DFT results

Mg2AuN (magnesium gold nitride) (R3m) by LAK -> density of states within about 0.2 eV of the Fermi energy 0.134 states/eV per atom
HfPd2Mg (P63/mmc) by PBEsol -> ΔE_f -0.6 eV/atom
AgCu2Al (I4/mmm) by PBEsol (remark: without LO-TO splitting) -> top zone-centre optical mode 270 cm-1
GeMo2Si7W2 (I4mm), at a pressure of 4.5 GPa by HISS+SOC -> average volume per atom 13 Å3/atom
Mg3Zn5O8 (magnesium zinc oxide) (P3m1) by PET-MAD-S 1.6 (machine-learned potential) -> mean κ_lat (T = 300 K) 31.79 W m-1 K-1, κ_lat ⊥ c at 300 K 38.26 W m-1 K-1, lattice contribution to the c-axis thermal conductivity at 300 K 18.86 W m-1 K-1, mean phonon thermal conductivity κ_ph at 300 K, excluding phonon-isotope scattering 34.72 W m-1 K-1
V4Cr2N3 (vanadium chromium nitride) (C2) by PBEsol -> calculated density 6.536 g/cm^3, average nearest-neighbor distance ⟨d_NN⟩ 1.934 angstrom, unit-cell parameter a 4.811 angstrom, b-axis lattice constant 8.318 angstrom, unit-cell edge length c 4.442 angstrom, ∠(a, c) of the conventional cell 90.39 deg
LaTiNi2Ge2 (lanthanum titanium nickel germanide) (P-3m1) by r2SCAN -> computed band gap 0.0 eV
Mg-Hf-Ir compound MgHfIr2 (Fm-3m) by r2SCAN -> average volume per atom 16 Å3/atom
BrIPb (P2_1/m), ε_biax = -1% in the (100) plane by DSH -> computed band gap 3.8 eV
KNaCu2Te2 (potassium sodium copper telluride) (P-3m1) by HLE17 -> harmonic mean of the directional hole effective masses 0.291 m_0
MgZn2Te3 (P3m1) by PBEsol -> average volume per atom 30 Å3/atom
K2YBiS4 (potassium yttrium bismuth sulfide) (P2/m) by PBEsol -> bulk modulus B 44 GPa